Ga2AlBN4 [P-42m, #111], biaxial ε∥ = +0.75%, (001) plane; PBEsol+D3; strain-induced change in total energy 1.006 meV atom⁻¹; average in-plane stress (σxx + σyy)/2 (tensile > 0) 2.529 GPa
PbSnTe2 [R3m, #160], -1.2% axial strain in the [1-100] direction; DFT-LDA; strain-induced change in total energy 0.615 meV atom⁻¹; uniaxial stress σ (positive in tension) -0.482 GPa